DFT results

* monoclinic FeAsP (space group #14), hole-type charge carriers: r²SCAN + SOC (remark: The undoped crystal's own electrons and holes change the coefficient by 10 μV/K or more up to 10¹⁹ per cm³ at 600 K and up to 10²⁰ at 900 K, and the second set's often at heavier doping and lower temperature too. Those values, of which some even have their sign reversed, hang on the gap, and on giving electrons and holes the same relaxation time. r2SCAN usually makes a gap too narrow) Seebeck coefficient at 900 K and a carrier concentration of 1e+18 cm⁻³ -158 μV K⁻¹, Seebeck coefficient at 900 K and a carrier concentration of 1e+19 cm⁻³ -109 μV K⁻¹, Seebeck coefficient at 900 K and a carrier concentration of 1e+20 cm⁻³ 273 μV K⁻¹, Seebeck coefficient at 900 K and a carrier concentration of 1e+21 cm⁻³ 266 μV K⁻¹
* monoclinic Ba2Mg3F10 (space group #12), electron carriers: HSE06 + SOC Seebeck coefficient at 900 K and a carrier concentration of 1e+18 cm⁻³ -549 μV K⁻¹, Seebeck coefficient at 900 K and a carrier concentration of 1e+19 cm⁻³ -352 μV K⁻¹, Seebeck coefficient at 900 K and a carrier concentration of 1e+20 cm⁻³ -168 μV K⁻¹
* calcite (calcium carbonate), electron carriers: HSE06 + SOC Seebeck coefficient at 900 K and a carrier concentration of 1e+18 cm⁻³ -801 μV K⁻¹, Seebeck coefficient at 900 K and a carrier concentration of 1e+19 cm⁻³ -603 μV K⁻¹, Seebeck coefficient at 900 K and a carrier concentration of 1e+20 cm⁻³ -406 μV K⁻¹, Seebeck coefficient at 900 K and a carrier concentration of 1e+21 cm⁻³ -217 μV K⁻¹
* Sr3GeN3 (space group R-3), holes: r²SCAN + SOC (remark: The undoped crystal's own electrons and holes change the coefficient by 10 μV/K or more up to 10¹⁹ per cm³ at 600 K and up to 10²⁰ at 900 K, and the second set's often at heavier doping and lower temperature too. Those values, of which some even have their sign reversed, hang on the gap, and on giving electrons and holes the same relaxation time. r2SCAN usually makes a gap too narrow. HSE06 gives these bands a gap of 0.79 eV) Seebeck coefficient at 900 K and a carrier concentration of 1e+18 cm⁻³ -35 μV K⁻¹, Seebeck coefficient at 900 K and a carrier concentration of 1e+19 cm⁻³ 51 μV K⁻¹, Seebeck coefficient at 900 K and a carrier concentration of 1e+20 cm⁻³ 288 μV K⁻¹, Seebeck coefficient at 900 K and a carrier concentration of 1e+21 cm⁻³ 133 μV K⁻¹
* brownmillerite-type dicalcium aluminate, hole-type charge carriers: r²SCAN + SOC Seebeck coefficient at 900 K and a carrier concentration of 1e+18 cm⁻³ 701 μV K⁻¹, Seebeck coefficient at 900 K and a carrier concentration of 1e+19 cm⁻³ 502 μV K⁻¹, Seebeck coefficient at 900 K and a carrier concentration of 1e+20 cm⁻³ 305 μV K⁻¹, Seebeck coefficient at 900 K and a carrier concentration of 1e+21 cm⁻³ 121 μV K⁻¹
* rhombohedral KNdTe2 (space group #166), hole-type charge carriers: HSE06 hybrid DFT Seebeck coefficient at 900 K and a carrier concentration of 1e+18 cm⁻³ 650 μV K⁻¹, Seebeck coefficient at 900 K and a carrier concentration of 1e+19 cm⁻³ 452 μV K⁻¹, Seebeck coefficient at 900 K and a carrier concentration of 1e+20 cm⁻³ 260 μV K⁻¹, Seebeck coefficient at 900 K and a carrier concentration of 1e+21 cm⁻³ 106 μV K⁻¹
* monoclinic Ag2GeF6 (silver hexafluorogermanate) (space group #14), electron carriers: HSE06 + SOC Seebeck coefficient at 900 K and a carrier concentration of 1e+18 cm⁻³ -546 μV K⁻¹, Seebeck coefficient at 900 K and a carrier concentration of 1e+19 cm⁻³ -349 μV K⁻¹, Seebeck coefficient at 900 K and a carrier concentration of 1e+20 cm⁻³ -165 μV K⁻¹
* trirutile-type Al2TeO6, hole-type charge carriers: r²SCAN + SOC Seebeck coefficient at 900 K and a carrier concentration of 1e+18 cm⁻³ 680 μV K⁻¹, Seebeck coefficient at 900 K and a carrier concentration of 1e+19 cm⁻³ 482 μV K⁻¹, Seebeck coefficient at 900 K and a carrier concentration of 1e+20 cm⁻³ 287 μV K⁻¹, Seebeck coefficient at 900 K and a carrier concentration of 1e+21 cm⁻³ 118 μV K⁻¹
* NaCl-type calcium telluride, hole-type charge carriers: HSE06 + SOC Seebeck coefficient at 900 K and a carrier concentration of 1e+18 cm⁻³ 589 μV K⁻¹, Seebeck coefficient at 900 K and a carrier concentration of 1e+19 cm⁻³ 392 μV K⁻¹, Seebeck coefficient at 900 K and a carrier concentration of 1e+20 cm⁻³ 204 μV K⁻¹, Seebeck coefficient at 900 K and a carrier concentration of 1e+21 cm⁻³ 69 μV K⁻¹
* orthorhombic MgSnAsP (space group #24), hole-type charge carriers: HSE06 + SOC Seebeck coefficient at 900 K and a carrier concentration of 1e+18 cm⁻³ 691 μV K⁻¹, Seebeck coefficient at 900 K and a carrier concentration of 1e+19 cm⁻³ 494 μV K⁻¹, Seebeck coefficient at 900 K and a carrier concentration of 1e+20 cm⁻³ 302 μV K⁻¹, Seebeck coefficient at 900 K and a carrier concentration of 1e+21 cm⁻³ 138 μV K⁻¹
* trigonal ordered Cd0.5Zn0.5Se0.5S0.5 (space group #156), electron carriers: HSE06 + SOC Seebeck coefficient at 900 K and a carrier concentration of 1e+18 cm⁻³ -400 μV K⁻¹, Seebeck coefficient at 900 K and a carrier concentration of 1e+19 cm⁻³ -211 μV K⁻¹, Seebeck coefficient at 900 K and a carrier concentration of 1e+20 cm⁻³ -73 μV K⁻¹
* rhombohedral ordered In0.5Al0.5O (space group #166), hole-type charge carriers: r²SCAN + SOC (remark: The undoped crystal's own electrons and holes change the coefficient by 10 μV/K or more up to 10¹⁸ per cm³ at 300 K, up to 10¹⁹ at 600 K and up to 10¹⁹ at 900 K, and the second set's often at heavier doping and lower temperature too. Those values hang on the gap, and on giving electrons and holes the same relaxation time. r2SCAN usually makes a gap too narrow. HSE06 gives these bands a gap of 0.38 eV) Seebeck coefficient at 900 K and a carrier concentration of 1e+18 cm⁻³ 96 μV K⁻¹, Seebeck coefficient at 900 K and a carrier concentration of 1e+19 cm⁻³ 124 μV K⁻¹, Seebeck coefficient at 900 K and a carrier concentration of 1e+20 cm⁻³ 95 μV K⁻¹
* GeSi3O8 (space group P3221), holes: r²SCAN + SOC (remark: The holes are so heavy that they may hop rather than move in bands, which the calculation assumes) Seebeck coefficient at 900 K and a carrier concentration of 1e+18 cm⁻³ 888 μV K⁻¹, Seebeck coefficient at 900 K and a carrier concentration of 1e+19 cm⁻³ 690 μV K⁻¹, Seebeck coefficient at 900 K and a carrier concentration of 1e+20 cm⁻³ 491 μV K⁻¹, Seebeck coefficient at 900 K and a carrier concentration of 1e+21 cm⁻³ 293 μV K⁻¹
* hexagonal LiBeSb (space group #186), hole-type charge carriers: r²SCAN + SOC (remark: The undoped crystal's own electrons and holes change the coefficient by 10 μV/K or more up to 10¹⁸ per cm³ at 900 K, and the second set's often at heavier doping and lower temperature too. Those values hang on the gap, and on giving electrons and holes the same relaxation time. r2SCAN usually makes a gap too narrow. HSE06 gives these bands a gap of 1.12 eV) Seebeck coefficient at 900 K and a carrier concentration of 1e+18 cm⁻³ 473 μV K⁻¹, Seebeck coefficient at 900 K and a carrier concentration of 1e+19 cm⁻³ 345 μV K⁻¹, Seebeck coefficient at 900 K and a carrier concentration of 1e+20 cm⁻³ 170 μV K⁻¹
* tetragonal Sc2Rh5SiB2 (space group #127), electron carriers: r²SCAN + SOC (remark: The undoped crystal's own electrons and holes change the coefficient by 10 μV/K or more up to 10²¹ per cm³ at 300 K, up to 10²¹ at 600 K and up to 10²¹ at 900 K, and the second set's often at heavier doping and lower temperature too. Those values hang on the overlap, and on giving electrons and holes the same relaxation time. r2SCAN can close a real gap. HSE06 gives these bands no gap) Seebeck coefficient at 900 K and a carrier concentration of 1e+18 cm⁻³ -32 μV K⁻¹, Seebeck coefficient at 900 K and a carrier concentration of 1e+19 cm⁻³ -32 μV K⁻¹, Seebeck coefficient at 900 K and a carrier concentration of 1e+20 cm⁻³ -31 μV K⁻¹, Seebeck coefficient at 900 K and a carrier concentration of 1e+21 cm⁻³ -27 μV K⁻¹
* rhombohedral K2Pt(IO3)6 (space group #148), hole-type charge carriers: HSE06 + SOC (remark: The holes are so heavy that they may hop rather than move in bands, which the calculation assumes) Seebeck coefficient at 900 K and a carrier concentration of 1e+18 cm⁻³ 758 μV K⁻¹, Seebeck coefficient at 900 K and a carrier concentration of 1e+19 cm⁻³ 559 μV K⁻¹, Seebeck coefficient at 900 K and a carrier concentration of 1e+20 cm⁻³ 360 μV K⁻¹, Seebeck coefficient at 900 K and a carrier concentration of 1e+21 cm⁻³ 154 μV K⁻¹